Computed values

diamond cubic Si, C(Si)-N(Si), charge 0, spin 1/2, about C3v symmetry, nucleus: Si with 4 Si at 2.35 to 2.36 Å, 6.14 Å from the atom with the most spin, mean of 3 alike | HSE06 (remark: sensitive to the k-mesh) | net spin on the atom (in its Voronoi cell) 0.006 electrons | net s spin on the atom (in its PAW sphere) 0.001 electrons | net p spin on the atom (in its PAW sphere) 0.003 electrons
initially unpassivated nickel (111) surface with hydrogen adsorbed to an areal density of 14.4 atoms/nm², surface area of 0.62 nm² per cell | RPBE//r2SCAN+rVV10 (remark: its electronic state is in doubt; r2SCAN+rVV10 missed its lab check on level shifts) | work function 4.96 eV | change in work function from the unmodified surface 0.04 eV